Simulation summary

r2SCAN gives the TiScSbO₆(112̄0) surface in No. 163 (terminated by 2 O over O) a change in distance of the outermost O atoms from the slab midplane on relaxation of -0.09 Å.
r2SCAN predicts that the lithium metagermanate(010) surface in No. 36 (terminated by O over 2 Li) has a change in distance of the outermost O atoms from the slab midplane on relaxation of -0.12 Å.